* BaTmCuS$_3$ [Cmcm]: DFT-r2SCAN enthalpy of formation -2.0 eV/atom
* Sc$_6$Nb$_2$C$_7$ [P4$_3$32]: DFT-r2SCAN enthalpy of formation -0.7 eV/atom
* MgBe$_4$Te$_5$ [Cmc2$_1$]: r2SCAN+rVV10 enthalpy of formation -0.5 eV/atom
* NaInSe [Cmcm]: DFT-r2SCAN enthalpy of formation -0.9 eV/atom
* LuTiO3 [Cc]: DFT-r2SCAN enthalpy of formation -3.5 eV/atom
* IrPt [R-3m]: DFT-r2SCAN enthalpy of formation 0.0 eV/atom
* SrYScHf2N5 [R3m]: DFT-r2SCAN enthalpy of formation -1.9 eV/atom
* BaFeRh$_3$As$_3$ [Cmme]: DFT-r2SCAN enthalpy of formation -0.6 eV/atom
* magnesite (MgCO3) [R-3c]: r2SCAN+rVV10 enthalpy of formation -2.3 eV/atom [experiment: formation enthalpy = -1112.9 kJ/mol (298 K)]
* CoRhZnTe [P-4m2]: DFT-r2SCAN enthalpy of formation -0.2 eV/atom
* beta-V$_3$S: DFT-r2SCAN enthalpy of formation -0.6 eV/atom
* Ca3IrO6 [R-3]: DFT-r2SCAN enthalpy of formation -2.4 eV/atom
* RbTlAt$_4$ [I4mm]: r2SCAN+rVV10 enthalpy of formation -0.7 eV/atom
* BaSc$_2$In$_2$O [P4/mmm]: DFT-r2SCAN enthalpy of formation -1.3 eV/atom
* ThPt$_{63}$ [Fm-3m]: DFT-r2SCAN enthalpy of formation -0.1 eV/atom
* Hf$_2$SnO$_5$ [P2$_1$/c]: DFT-HSE06 enthalpy of formation -3.0 eV/atom
* W$_8$Sb$_{16}$O$_{47}$S [P1]: r2SCANh enthalpy of formation -1.8 eV/atom
* CuBeGa2Si3BN8 [Pc, No. 7]: DFT-HSE06 enthalpy of formation -0.8 eV/atom
* Zr$_4$Se$_5$ [I4/m]: DFT-r2SCAN enthalpy of formation -1.4 eV/atom
* Pt9ZnAl17 [I-4m2]: DFT-r2SCAN enthalpy of formation -0.9 eV/atom
* Ca$_3$MgTe$_4$ [I4/mmm]: DFT-r2SCAN enthalpy of formation -1.7 eV/atom
* BaTa$_2$Se$_4$ [Pbcn]: r2SCAN+rVV10 enthalpy of formation -1.3 eV/atom
* La2Pt [Pnma]: DFT-r2SCAN enthalpy of formation -0.8 eV/atom
* Mg$_3$GeS$_4$ [Pmmn]: DFT-HSE06 enthalpy of formation -1.1 eV/atom